Computed values

Q: What does transition-state theory on rev-vdW-DF2//r2SCAN+rVV10 give for bis(diethylamino)silane adsorbed on clean W(110) surface (1.13 nm² cell, gas at 10 Pa) (remark: this method missed its lab check on desorption; crowded by its periodic images)?
A: The base-10 logarithm of the equilibrium fractional coverage of the intact adsorbate at 250 °C, without reactions is 0.0.